First-principles data

TASK gives an O vacancy with 2 N in place of 2 O beside it near the interface of amorphous HfO2 on monolayer MoS2 (1.1 Å into the a-HfO2 from interface 1) (remark: one site in one model; one charge is only metastable; involves a charge at which two N have bonded as N2 or its anion; the defect moves or rebonds away from this site; includes a wider rearrangement of the stack; the same calculation in HSE06 missed its lab check) a transition level above valence band of monolayer MoS2 (+6/+5) of 1.78 eV, a transition level above valence band of monolayer MoS2 (+3/+2) of 2.24 eV and a transition level above valence band of monolayer MoS2 (+2/+1) of 1.79 eV.